Computed values

NbCoP in P-62m by WC => N(E) within ~0.2 eV of EF 0.774 states/eV per atom
Pt3Al in Fm-3m, on the lattice of Cu3Al by optPBE-vdW => N(E) within ~0.2 eV of EF 0.487 states/eV per atom, mean magnitude of the group velocity on the Fermi surface 4.666 10⁵ m/s
In2AsSb in P4/nmm by rMS-RPBEl => N(E) within ~0.2 eV of EF 0.376 states/eV per atom
K2HfRuO6 in Fm-3m by rev-vdW-DF2+SOC => N(E) within ~0.2 eV of EF 0.499 states/eV per atom, maximum local spin moment 0.003 Bohr magnetons
Cr7Ge in Pm-3, -1% biaxial strain in the (001) plane by HISS => N(E) within ~0.2 eV of EF 0.443 states/eV per atom, energy relative to the unstrained structure 4.814 meV/atom, avg. in-plane stress (+ = tension) -7.029 GPa
body-centered cubic barium, +3% biaxial strain in the (001) plane by mBEEF => N(E) within ~0.2 eV of EF 1.343 states/eV per atom, mean magnitude of the group velocity on the Fermi surface 3.488 10⁵ m/s, energy relative to the unstrained structure 2.947 meV/atom, avg. in-plane stress (+ = tension) 0.320 GPa
Zr3NiPdCuAl3 in P-6 by AM05 => N(E) within ~0.2 eV of EF 0.628 states/eV per atom
ScCu2 in P6/mmm by LDA => N(E) within ~0.2 eV of EF 0.710 states/eV per atom, mean magnitude of the group velocity on the Fermi surface 4.451 10⁵ m/s
WTiS2Se2 in P-6m2 by SCAN => N(E) within ~0.2 eV of EF 0.146 states/eV per atom
AgCu in P4/nmm by r2SCAN => N(E) within ~0.2 eV of EF 0.267 states/eV per atom, arithmetic mean of the Voigt and Reuss shear moduli 37.89 GPa, E_Hill 103.1 GPa, C11 181.5 GPa, C12 84.04 GPa, C13 111.9 GPa
HfZrTi2N4 in Pmmm by PBEsol => N(E) within ~0.2 eV of EF 0.398 states/eV per atom, arithmetic mean of the Voigt and Reuss shear moduli 178.4 GPa, E_Hill 441.5 GPa, Voigt-Reuss-Hill Poisson ratio ν_VRH 0.237, vL (polycrystal) 7.918 km s⁻¹, S-wave velocity of the polycrystalline material 4.646 km s⁻¹
Hf2TiS2Se4 in P3m1, -1.5% biaxial strain in the (0001) plane by PBEsol => N(E) within ~0.2 eV of EF 0.160 states/eV per atom
LaTi2Zn in P4/mmm, on the lattice of LaSc2Zn by LDA (remark: doubtful) => N(E) within ~0.2 eV of EF 1.774 states/eV per atom
Pt3TeS2Se3 in Cm by rVV10 => N(E) within ~0.2 eV of EF 0.224 states/eV per atom, arithmetic mean of the Voigt and Reuss shear moduli 29.96 GPa, E_Hill 75.02 GPa, Voigt-Reuss-Hill Poisson ratio ν_VRH 0.252
Ru4GeSi in P4/mmm by PBEsol => N(E) within ~0.2 eV of EF 1.282 states/eV per atom
NbMo2CrO6 in R3, on the lattice of VMo2CrO6 by MS1 (remark: doubtful: the run may have ended in a false, metastable or unconverged electronic or spin state) => N(E) within ~0.2 eV of EF 0.371 states/eV per atom, maximum local spin moment 0.002 Bohr magnetons